Simulation summary

HSE06-D3//r2SCAN+rVV10 gives SF6 adsorbed on hydroxylated monoclinic HfO2(-111), with 2.3 terminal OH and 2.3 bridging OH per nm² (coverage 0.76 per nm², intact) (remark: not checked against measurements) an adsorption energy (negative if bound) of -0.40 eV.
r2SCAN+rVV10 gives SiH2(NHtBu)2 adsorbed on α-cristobalite SiO2(101) with 4.9 Si-CH3 per nm² (molecular adsorbate, areal density 0.61 nm⁻²) (remark: not checked against measurements) an adsorption energy (negative if bound) of -0.51 eV.